When the (100) face of monoclinic In5Cl3I2 in C2/m, monoclinic (thickness t = 6.3 Å) is calculated with DFT (r2SCAN), the electron affinity is 2.84 eV.
When tetragonal CrBO4 in I-4, tetragonal is calculated with hybrid DFT (HSE06), the highest spin magnetic moment among all atomic sites is 1.010 Bohr magnetons.
We ran r²SCAN+D3(BJ)-ATM on a neutral O vacancy in Zr6NO2 in Pnnm (36-atom cell, from the pure elements) and found that its formation energy E_f is 5.94 eV.
When O substituting for P in Al2PBi in I-42d (1 in 8) is calculated with hybrid DFT (HSE06), the calculated maximum gap around the Fermi energy is 0.471 eV and the calculated energy gap between occupied and unoccupied states is 0.000 eV.